HSE06-D3(BJ)//r2SCAN+rVV10 run on amorphous Si3N4 with 4.3 NH2 and 4.3 NH per nm², reaction Ru(dmbd)(CO)3 → Ru(dmbd)(CO)2* + CO (Ru(dmbd)(CO)3 = tricarbonyl(2,3-dimethylbutadiene)ruthenium) at a full inhibitor layer of acetylacetone (enol) (bound by Hacac + NH2* → C5H7O2* + NH3; 3.4 per nm²), 1.16 nm² cell (remark: not checked against measurements; a structure isn't fully relaxed; from a constrained structure, not a true saddle; its edge-sharing tetrahedra may be unusually reactive; one patch of a glass that a learned potential made; the slab has a lower form) finished: apparent barrier (transition state vs. separated reactants) = 7.35 eV, surface reaction barrier starting from the adsorbed state = 7.95 eV, transition-state energy difference between the inhibited and uninhibited surfaces (inhibited − uninhibited, each at its best site) = 6.31 eV